Computed values

Calculations on a substitutional iron impurity at the aluminum site in monoclinic InAl7N8 in Cm (alloy with ordered site occupancy, 2a crystallographic site with 4 adjacent nitrogen atoms, 1.91 Å away on average) with r2SCAN yield a d_min(Fe–N), q = +2 of 1.84 Å, a Δr(Fe) from the lattice site, q = +2 of 0.02 Å, a d_min(Fe–N), q = +1 of 1.89 Å, a Δr(Fe) from the lattice site, q = +1 of 0.02 Å, a d_min(Fe–N), q = 0 of 1.96 Å and a Δr(Fe) from the lattice site, q = 0 of 0.01 Å.